When the (100) surface of TaV5C4 (C2/m) (12.3 Å film) is calculated with r2SCAN+SOC, the DOS within ~0.2 eV of E_F is 0.798 states/eV per atom.

When Sr2NiH5 (I4mm) is calculated with r2SCAN meta-GGA, the DOS within ~0.2 eV of E_F is 0.246 states/eV per atom.

We ran GGA-PBEsol on TiTaAl (P6_3/mmc) and found that its DOS within ~0.2 eV of E_F is 0.409 states/eV per atom, its VRH shear modulus G is 90.62 GPa, its Young's modulus E in the Hill approximation is 227.9 GPa, its elastic tensor component C11 is 289.6 GPa, its elastic tensor component C12 is 106.6 GPa and its elastic tensor component C13 is 69.07 GPa.

We ran vdW-DF on a film with its surfaces parallel to the (100) planes of Ir4Al (~9 Å slab cut parallel to {310} of the cubic parent structure, with Pt occupying the outermost Ir sites) and found that its DOS within ~0.2 eV of E_F is 0.831 states/eV per atom.

When the (100) face of Fe2PdNi2 (P4/mbm) (10.1-Å-thick slab) is calculated with r2SCAN meta-GGA, the DOS within ~0.2 eV of E_F is 0.655 states/eV per atom, the spin polarisation near the Fermi level is -59.93 % and the largest atomic spin magnetic moment is 3.207 μB.

We ran HSE06 hybrid DFT on Hf2CrRh (P4/mmm) and found that its DOS within ~0.2 eV of E_F is 0.398 states/eV per atom, its spin polarisation near the Fermi level is -50.19 % and its largest atomic spin magnetic moment is 2.156 μB.

When the (100) face of Ca2Cu3O5 (Cmmm) (5.8-Å-thick slab) is calculated with HSE06 hybrid DFT, the DOS within ~0.2 eV of E_F is 0.175 states/eV per atom.

We ran HSE06 hybrid DFT on a 2D slab of MnTe2 (P-3m1) (3-layer-thick film) and found that its DOS within ~0.2 eV of E_F is 0.344 states/eV per atom, its spin polarisation near the Fermi level is 62.54 % and its largest atomic spin magnetic moment is 4.085 μB.

We ran HSE06 hybrid DFT on the (001) face of Mg8Rh2Au (C2/m) (18.5-Å-thick slab) and found that its DOS within ~0.2 eV of E_F is 0.353 states/eV per atom.

When Mg4Sc3Ag (P4/mmm) is calculated with HSE06 hybrid DFT, the DOS within ~0.2 eV of E_F is 0.651 states/eV per atom.

When the (010) surface of Sc2PtPdGa4 (Amm2) (10.6 Å film) is calculated with r2SCAN meta-GGA, the DOS within ~0.2 eV of E_F is 0.516 states/eV per atom.

We ran DFT-LDA on the (100) surface of PtNi2Cu5 (I4/mmm) (9.0 Å film) (remark: doubtful) and found that its DOS within ~0.2 eV of E_F is 1.123 states/eV per atom.

We ran r2SCAN meta-GGA on a film with its surfaces parallel to the (100) planes of FeRh2Ge (with a thickness of about 8 Å, orientation given in the ordered crystal's own axes) and found that its DOS within ~0.2 eV of E_F is 0.628 states/eV per atom, its spin polarisation near the Fermi level is -31.40 % and its largest atomic spin magnetic moment is 3.525 μB.

We ran r2SCAN meta-GGA on Ca2Pd6Ga (C2/m) and found that its DOS within ~0.2 eV of E_F is 0.326 states/eV per atom.

When Ca5ZnIn4 (P4/mmm) is calculated with HSE06 hybrid DFT, the DOS within ~0.2 eV of E_F is 0.388 states/eV per atom.

We ran GGA-PBEsol on a film with its surfaces parallel to the (100) planes of Sc2Al3Ge2 (around 10 Å in thickness, indices relative to the ordered structure's axes, outermost Al exchanged for Mg) and found that its DOS within ~0.2 eV of E_F is 0.406 states/eV per atom.